First-principles data

Compound & Space group & System & Functional & Remark & Result \\
\hline
gaseous SiF3(acac) & - & name: (acetylacetonato)trifluorosilane & binary-encounter-Bethe (BEB) theory on Hartree-Fock orbitals with an ωB97M-V threshold & not checked against measurements & total electron ionization cross section at 12 eV 0.240 Å²; total electron ionization cross section at 15 eV 0.682 Å²; total electron ionization cross section at 20 eV 2.96 Å²; total electron ionization cross section at 30 eV 8.39 Å²; total electron ionization cross section at 50 eV 14.2 Å²; total electron ionization cross section at 70 eV 16.3 Å² \\
the reaction star-C4* → CCC* + C* on Al/Ir-terminated IrAl(110) & - & star-C4: three bare carbon atoms around a fourth & optB88-vdW//rev-vdW-DF2 & not checked against measurements & ΔE of reaction with adsorbates at infinite separation -0.72 eV \\
baddeleyite-type hafnia & - & F$_{O}$, 3-coordinate O site, mean O–Hf bond length 2.08 Å, spin-only moments 0 μB (charge +1) and 1 μB (charge 0) & HISS & the host also self-traps holes; such values missed their lab check & FWHM at 0 K of the luminescence from hole capture by a centre of charge 0 0.57 eV \\
amorphous InGaZnO$_4$ quenched at 3 K/ps & - & Ga atom (bonded to 4 O at 1.81 to 1.85 Å), undefected host, quenched structure no. 1 & HSE06 on r2SCAN geometries & such values missed their lab check; a learned potential made the glass & ⁷¹Ga quadrupole coupling C_Q (eQV_zz/h) -9.8 MHz \\
Mo(110) slab with a SiH$_3$ adsorbate layer & - & 1.12 nm² of surface per periodic cell & rev-vdW-DF2 & - & ΔE$_f$ per adsorbate at 0.9 nm^-2 vs. SiH$_4$(g) and H$_2$(g), mean -2.11 eV; ΔE$_f$ per adsorbate at 1.8 nm^-2 vs. SiH$_4$(g) and H$_2$(g), mean -2.22 eV; ΔE$_f$ per adsorbate at 2.7 nm^-2 vs. SiH$_4$(g) and H$_2$(g), mean -2.18 eV \\
ferroelectric Pca2_1 Hf$_{0.5}$Zr$_{0.5}$O$_2$(111) film sandwiched between Ru(0001) electrodes under short-circuit conditions & - & 6 cation planes thick, ordered alloy, hcp Ru strained to fit the film, abrupt single-domain model, polarization counted from cubic fluorite, with 1 O added for each outermost cation at its top interface, polarized toward the top interface, at the interface that the polarization points toward & r2SCAN+rVV10 & not checked against measurements & number of contacts from film Hf to electrode Ru, normalized by interface area 8.8 per nm²; minimum distance between Hf in the film and Ru in the electrode 3.70 Å; mean interfacial bond length between film Hf and electrode Ru 3.74 Å \\
HfZrO4 & P-1 & P on O's site, an ordered alloy, on the 2i site with 1 Hf + 2 Zr + 1 O neighbours at a mean 2.20 Å & DFT (r2SCAN) & - & Bader charge of the P atom in charge state +5 2.38 e; Bader charge of the P atom in charge state +3 0.99 e; Bader charge of the P atom in charge state +1 -0.26 e; Bader charge of the P atom in charge state -1 -1.36 e \\
clean (100)-oriented TiN surface & - & reaction MoCl5 → MoCl4* + Cl* at a full inhibitor layer of butanethiol (bound by BuSH → C4H9S* + ½ H2; 5.6 per nm²), 1.78 nm² slab cell, gas phase at 10 Pa & transition-state theory on optB88-vdW//r2SCAN+rVV10 & not checked against measurements; from a constrained structure, not a true saddle; other bonds change too; the adsorbed precursor is ionized, so this holds only at about one per cell; the inhibitors move aside, over an unknown barrier; the product can fall back, so it assumes a further step that takes 1 s; the reference layer relaxed to a lower form; the top may be a constrained point on the way into the layer; with estimated vibrations & base-10 logarithm of the per-site net rate in s⁻¹ at 250 °C, assuming no competing reactions -19.9; base-10 logarithm of the per-site net rate in s⁻¹ at 400 °C, assuming no competing reactions -16.2; base-10 logarithm of the per-site net rate in s⁻¹ at 550 °C, assuming no competing reactions -15.8 \\